{"formula": "β-Si3N4(0001) with 6.0 NH2 and 6.0 NH per nm²", "case": "F atom (in F5Mo; bonded to Mo; F-Mo 1.91 Å) of the adsorbed product of the step N-H* + MoF6 → N-MoF5* + HF, coverage 0.67 per nm²", "xc": "r²SCAN on r²SCAN+rVV10 geometries", "remark": "the product may have lower forms", "ground-state Bader charge of F [e]": -0.64}
{"formula": "clean monoclinic HfO2(-111) surface", "case": "F atom (in F5Mo; bonded to Mo, and to Hf of the surface; one of 2 alike) of reacted MoF6 (split into F5Mo (on Hf and O) and F (on Hf)), coverage = 0.76/nm2", "xc": "r²SCAN on r²SCAN+rVV10 geometries", "remark": "other products may be lower", "ground-state Bader charge of F [e]": -0.68, "Bader charge on F in the core-hole state, including the charge of the hole [e]": 0.00, "Bader electron gain ΔN of the adsorbate in response to core ionization (overestimates the transferred charge)": 0.25, "spread of initial-state F 1s binding-energy shifts over like sites (maximum minus minimum) [eV]": 0.31}
{"formula": "(101)-oriented α-cristobalite SiO2 with surface concentrations of 2.4 × 10¹⁴ OSi(CH3)3/cm² and 2.4 × 10¹⁴ OH/cm²", "case": "F atom (bonded to Si of the surface) of reacted XeF2 (split into Xe (with no bond to the surface), F (on Si) and CH3F (with CH3 from the slab, with no bond to the surface)), coverage = 0.61/nm2", "xc": "r²SCAN on r²SCAN+rVV10 geometries", "remark": "one of several forms of this termination; other products may be lower", "ground-state Bader charge of F [e]": -0.86, "Bader charge on F in the core-hole state, including the charge of the hole [e]": -0.03, "Bader electron gain ΔN of the adsorbate in response to core ionization (overestimates the transferred charge)": 0.15}
{"formula": "IrO2", "sg": "P42/mnm", "case": "interstitial F, most stable site, F next to 2 Ir and 6 O", "xc": "r2SCAN meta-GGA", "q_Bader(F) [e]": -0.57, "QTAIM atomic basin volume of F [Å3]": 8.3}
{"formula": "Ru(0001)-p(2×2)-O (θ = 1/4, hcp sites)", "case": "F atom (bonded to 2 Ru of the surface) of reacted SF6 (split into F3S (with no bond to the surface) and 3 × F (on Ru)), coverage = 0.99/nm2", "xc": "r²SCAN on r²SCAN+rVV10 geometries", "remark": "other products may be lower", "ground-state Bader charge of F [e]": -0.65, "Bader charge on F in the core-hole state, including the charge of the hole [e]": -0.04, "Bader electron gain ΔN of the adsorbate in response to core ionization (overestimates the transferred charge)": 0.44}
{"formula": "diamond-cubic Ge", "sg": "Fd-3m", "case": "interstitial F next to interstitial O, at the measured lattice, charge +1, atom: F with 2 Ge at 1.88 to 1.99 Å, part of the defect", "xc": "r2SCAN meta-GGA", "ground-state Bader charge of F [e]": -0.75}
{"formula": "(111) face of TiN with a full O adlayer, one-third H-capped, occupying the positions of the missing next N layer", "case": "F atom (bonded to Ti of the surface; one of 2 alike) of reacted XeF2 (split into Xe (with no bond to the surface) and 2 × F (on Ti)), coverage = 1.08/nm2", "xc": "r²SCAN on r²SCAN+rVV10 geometries", "remark": "an idealized termination; other products may be lower", "ground-state Bader charge of F [e]": -0.66, "Bader charge on F in the core-hole state, including the charge of the hole [e]": 0.01, "Bader electron gain ΔN of the adsorbate in response to core ionization (overestimates the transferred charge)": 0.36, "spread of initial-state F 1s binding-energy shifts over like sites (maximum minus minimum) [eV]": 0.10}
{"formula": "bare (111)-oriented rhodium surface", "case": "F atom (bonded to Ti, and to Rh of the surface; one of 3 alike) of intact adsorbed TiF4, coverage = 1.01/nm2", "xc": "r²SCAN on r²SCAN+rVV10 geometries", "ground-state Bader charge of F [e]": -0.68, "Bader charge on F in the core-hole state, including the charge of the hole [e]": -0.03, "Bader electron gain ΔN of the adsorbate in response to core ionization (overestimates the transferred charge)": 0.50, "spread of initial-state F 1s binding-energy shifts over like sites (maximum minus minimum) [eV]": 0.26}
{"formula": "bare Si(100), with buckled dimers (p(2×2))", "case": "F atom (bonded to Ta, and to Si of the surface) of intact adsorbed TaF5, coverage 0.85 per nm²", "xc": "r²SCAN on r²SCAN+rVV10 geometries", "remark": "partly dissociated, with a bond stretched by over 18%", "ground-state Bader charge of F [e]": -0.86, "Bader charge on F in the core-hole state, including the charge of the hole [e]": -0.09, "Bader electron gain ΔN of the adsorbate in response to core ionization (overestimates the transferred charge)": 0.21}
{"formula": "4H-SiC", "sg": "P63mc", "case": "F on C's site, 4H polytype, charge -1, on the C site with 4 Si at 1.88 to 1.90 Å, atom: F with 1 Si at 1.63 Å, part of the defect", "xc": "r2SCAN meta-GGA", "ground-state Bader charge of F [e]": -0.94}
{"formula": "CoSi2(111) without adsorbates, its outer trilayer consisting of one Co plane between two Si planes", "case": "F atom (bonded to C) of intact adsorbed CF, coverage = 0.91/nm2", "xc": "r²SCAN on r²SCAN+rVV10 geometries", "remark": "at best metastable, as a reacted form is lower; a bond of the surface opens", "ground-state Bader charge of F [e]": -0.65, "Bader charge on F in the core-hole state, including the charge of the hole [e]": 0.01, "Bader electron gain ΔN of the adsorbate in response to core ionization (overestimates the transferred charge)": 0.66}
{"formula": "alpha-alumina", "sg": "R-3c", "case": "F-Ge pair (F_O–Ge_Al), charge 0, atom: F with 3 Al at 1.79 to 2.08 Å, 1 O at 2.26 Å and 1 Ge at 2.33 Å, part of the defect", "xc": "r2SCAN meta-GGA", "ground-state Bader charge of F [e]": -0.94}
{"formula": "IGZO", "sg": "P2/m", "case": "F-H pair (F_i–H_i), Ga and Zn ordered in rows, charge 0, atom: F with 1 Ga at 1.93 Å, 2 Zn at 1.99 to 2.04 Å and 3 O at 2.24 to 2.32 Å, part of the defect", "xc": "r2SCAN meta-GGA", "ground-state Bader charge of F [e]": -0.79}
{"formula": "titanium aluminide", "sg": "P4/mmm", "case": "migration of the F interstitial, highest saddle point along the three-dimensional migration path, F adjacent to 1 Al and 2 Ti", "xc": "r2SCAN meta-GGA", "remark": "run without spin, though r2SCAN would give the crystal moments", "q_Bader(F) [e]": -0.99, "QTAIM atomic basin volume of F [Å3]": 9.6}
{"formula": "copper", "sg": "Fm-3m", "case": "F interstitial (F_i), other low-energy F position, CN = 4 (Cu), 1.55 Å to the nearest regular Cu lattice site", "xc": "r2SCAN meta-GGA", "q_Bader(F) [e]": -0.74, "QTAIM atomic basin volume of F [Å3]": 8.2}
{"formula": "distorted form of the adsorbate-free c-TaN(100) surface", "case": "F atom (in C4F2; bonded to C; one of 2 alike) of reacted hexafluorobutadiene (split into C4F2 (on N and Ta) and 4 × F (on Ta)), coverage = 0.65/nm2", "xc": "r²SCAN on r²SCAN+rVV10 geometries", "remark": "the thin slab distorts; the surface is metastable, as it has a lower form; other products may be lower", "ground-state Bader charge of F [e]": -0.66, "Bader charge on F in the core-hole state, including the charge of the hole [e]": 0.03, "Bader electron gain ΔN of the adsorbate in response to core ionization (overestimates the transferred charge)": 0.81, "spread of initial-state F 1s binding-energy shifts over like sites (maximum minus minimum) [eV]": 0.25}
{"formula": "hexagonal gallium nitride", "case": "P-F pair (P_N–F_i), charge -1, atom: F with 3 Ga at 1.95 to 2.13 Å, 5 N at 2.34 to 2.47 Å and 1 P at 2.37 Å, part of the defect", "xc": "r2SCAN meta-GGA", "ground-state Bader charge of F [e]": -0.84}
{"formula": "Ir(111), with a quarter layer of O in fcc hollows (2×2)", "case": "F atom (bonded to Ir of the surface) of reacted CF (split into CO (with O from the slab, on Ir) and F (on Ir)), coverage 0.98 per nm²", "xc": "r²SCAN on r²SCAN+rVV10 geometries", "remark": "other products may be lower", "ground-state Bader charge of F [e]": -0.59, "Bader charge on F in the core-hole state, including the charge of the hole [e]": 0.00, "Bader electron gain ΔN of the adsorbate in response to core ionization (overestimates the transferred charge)": 0.46}
{"formula": "titanium disilicide", "sg": "Cmcm", "case": "F trapped at a vacancy of Si, minimum-energy Si position, F coordination: 3 Ti + 3 Si", "xc": "r2SCAN meta-GGA", "q_Bader(F) [e]": -0.84, "QTAIM atomic basin volume of F [Å3]": 9.9}
{"formula": "bare (110)-oriented molybdenum surface", "case": "F atom (bonded to W, and to 2 Mo of the surface; one of 2 alike) of intact adsorbed WF6, coverage = 0.89/nm2", "xc": "r²SCAN on r²SCAN+rVV10 geometries", "remark": "partly dissociated, with a bond stretched by over 18%; at best metastable, as a reacted form is lower", "ground-state Bader charge of F [e]": -0.72, "Bader charge on F in the core-hole state, including the charge of the hole [e]": -0.07, "Bader electron gain ΔN of the adsorbate in response to core ionization (overestimates the transferred charge)": 0.54}
{"formula": "clean RuAl(110) surface", "case": "F atom (in FS; bonded to S) of reacted SF4 (split into FS (on Ru), F (on Al) and 2 × F (on Al and Ru)), coverage = 1.00/nm2", "xc": "r²SCAN on r²SCAN+rVV10 geometries", "remark": "other products may be lower", "ground-state Bader charge of F [e]": -0.63, "Bader charge on F in the core-hole state, including the charge of the hole [e]": 0.00, "Bader electron gain ΔN of the adsorbate in response to core ionization (overestimates the transferred charge)": 0.86}
{"formula": "ordered Hf0.5Zr0.5O2", "sg": "Pc", "case": "F-F pair (F_O–F_O), polar orthorhombic phase, Hf and Zr in alternate (001) planes, charge -2, on the O site with 2 Zr at 2.04 to 2.16 Å and 1 Hf at 2.13 Å and the O site with 2 Zr at 2.03 to 2.16 Å and 1 Hf at 2.13 Å, atom: F with 1 Hf at 2.10 Å, 2 Zr at 2.12 to 2.31 Å, 4 O at 2.45 to 2.72 Å and 1 F at 2.53 Å, part of the defect", "xc": "r2SCAN meta-GGA", "ground-state Bader charge of F [e]": -0.81}
{"formula": "clean NiAl(110) surface", "case": "F atom (bonded to Al of the surface) of reacted CF3 (split into CF2 (on Ni) and F (on Al)), coverage = 1.08/nm2", "xc": "r²SCAN on r²SCAN+rVV10 geometries", "remark": "other products may be lower", "ground-state Bader charge of F [e]": -0.87, "Bader charge on F in the core-hole state, including the charge of the hole [e]": -0.07, "Bader electron gain ΔN of the adsorbate in response to core ionization (overestimates the transferred charge)": 0.36}
{"formula": "gaseous chlorine trifluoride (ClF3)", "case": "F atom (bonded to Cl; F-Cl 1.61 Å), isolated gas-phase molecule", "xc": "r²SCAN on r²SCAN+rVV10 geometries", "ground-state Bader charge of F [e]": -0.37, "Bader charge on F in the core-hole state, including the charge of the hole [e]": 0.15}